DFT results

ScYLa6 (P4/mmm) by DFT (r2SCAN) → ρλ along the worst axis 44.8 ×10⁻¹⁶ Ω m²
Sr3YIr8 (R3m) by DFT (r2SCAN) → ρλ along the worst axis 22.4 ×10⁻¹⁶ Ω m², transport spin polarization 27 %
GaSrBaGe (Amm2) by DFT (r2SCAN) → ρλ along the worst axis 258 ×10⁻¹⁶ Ω m²
MnTi4N2 (Cmcm) by DFT (r2SCAN) → ρλ along the worst axis 126 ×10⁻¹⁶ Ω m²
Sc2Y2C3 (C2/m) by DFT (r2SCAN) → ρλ along the worst axis 243 ×10⁻¹⁶ Ω m²
V2CSb (P63/mmc) by DFT (r2SCAN) → ρλ along the worst axis 21.9 ×10⁻¹⁶ Ω m²
InTa3 (P4/mmm) by DFT (r2SCAN) → ρλ along the worst axis 25.7 ×10⁻¹⁶ Ω m²
LaCu2SiP (I4mm) by DFT (r2SCAN) → ρλ along the worst axis 36.0 ×10⁻¹⁶ Ω m²
U5Ge4 (P63/mcm) by DFT (r2SCAN) → ρλ along the worst axis 57.2 ×10⁻¹⁶ Ω m², transport spin polarization -25 %
GaZnCu4TiSc (P4/mmm) by DFT (r2SCAN) → ρλ along the worst axis 15.8 ×10⁻¹⁶ Ω m²
BiHgAs (R3m) by r2SCAN+rVV10 → ρλ along the worst axis 49.5 ×10⁻¹⁶ Ω m²
Cu4Hf3 (I4/mmm) by DFT (r2SCAN) → ρλ along the worst axis 47.1 ×10⁻¹⁶ Ω m², transport spin polarization -18 %
CuPdNiLa2 (P21/m) by DFT (r2SCAN) → ρλ along the worst axis 25.5 ×10⁻¹⁶ Ω m²
Al3CuPd (P3m1) by DFT (r2SCAN) → ρλ along the worst axis 19.1 ×10⁻¹⁶ Ω m²
Sn3Rh6SrSi (P-6m2) by DFT (r2SCAN) → ρλ along the worst axis 25.2 ×10⁻¹⁶ Ω m²
AlRhTh (P-62m) by DFT (r2SCAN) → ρλ along the worst axis 27.5 ×10⁻¹⁶ Ω m²
BaMg2Zn9 (R-3m) by DFT (r2SCAN) → ρλ along the worst axis 26.1 ×10⁻¹⁶ Ω m²
CaMg2In (Pmmn) by DFT (r2SCAN) → ρλ along the worst axis 30.9 ×10⁻¹⁶ Ω m²
Sm3TiSb5 (P63/mcm) by r2SCAN+rVV10 → ρλ along the worst axis 51.7 ×10⁻¹⁶ Ω m²
Y2PdSn2 (C2/m) by DFT (r2SCAN) → ρλ along the worst axis 34.0 ×10⁻¹⁶ Ω m², transport spin polarization 13 %
Zn2Ni5Ti (I4/mmm) by DFT (r2SCAN) → ρλ along the worst axis 14.1 ×10⁻¹⁶ Ω m²
Sn3Ir2MgCa2 (Cm) by DFT (r2SCAN) → ρλ along the worst axis 29.3 ×10⁻¹⁶ Ω m²
Rh5Ni5Co2 (C2/m) by DFT (r2SCAN) → ρλ along the worst axis 11.0 ×10⁻¹⁶ Ω m², transport spin polarization 31 %
Ir5MnSc6 (Cmmm) by DFT (r2SCAN) → ρλ along the worst axis 28.1 ×10⁻¹⁶ Ω m², transport spin polarization 59 %
ZnPt8B2 (C2/m) by DFT (r2SCAN) → ρλ along the worst axis 17.4 ×10⁻¹⁶ Ω m²
PtPd6Ta (I4/mmm) by DFT (r2SCAN) → ρλ along the worst axis 21.9 ×10⁻¹⁶ Ω m²
ZrLa4P5 (I4) by r2SCAN+rVV10 → ρλ along the worst axis 38.2 ×10⁻¹⁶ Ω m²
VTa5C6 (C2/m) by DFT (r2SCAN) → ρλ along the worst axis 20.3 ×10⁻¹⁶ Ω m²
CaSn2Bi (P4/mmm) by r2SCAN+rVV10 → ρλ along the worst axis 11.7 ×10⁻¹⁶ Ω m²
OsCuBaO5 (C2/c) by r2SCAN+U → ρλ along the worst axis 264 ×10⁻¹⁶ Ω m²
TaBS (P-3m1) by r2SCAN+rVV10 → ρλ along the worst axis 956 ×10⁻¹⁶ Ω m²
La2Mg3Zn2 (C2/m) by DFT (r2SCAN) → ρλ along the worst axis 27.3 ×10⁻¹⁶ Ω m²